compound; system; theory; remark; change in transition-state energy from the clean surface, with both energies relative to the gas [eV]
the reaction H2O2* → 2 OH* on Rh(111) precovered with 3.0 PF3 per nm²; 1.01 nm² cell; r2SCAN+rVV10//rev-vdW-DF2; "the same calculation in rev-vdW-DF2 missed its lab check on clean surfaces' barriers; the slab's lower magnetic state isn't used; the clean surface's value is doubtful"; 0.00